| compound | symmetry | method | result |
|---|---|---|---|
| Cd$_3$MgZn$_4$S$_5$Se$_3$ | Cm, #8 | DFT-PBE | average nearest-neighbor distance around Zn (CN = 4) 2.434 Å; average nearest-neighbor distance around Mg (CN = 4) 2.505 Å |
| ZnCd$_2$S$_3$ | Cmc2$_1$, #36 | DFT-PBE | average nearest-neighbor distance around Zn (CN = 4) 2.365 Å |
| MgZn2Cd2O5 | Cm | DFT-PBEsol | average nearest-neighbor distance around Zn (CN = 4) 1.979 Å; average nearest-neighbor distance around Cd (CN = 4) 2.183 Å |
| MgZnLa$_4$O$_8$ | Cmmm, #65 | DFT-PBEsol | average nearest-neighbor distance around Zn (CN = 4) 1.955 Å |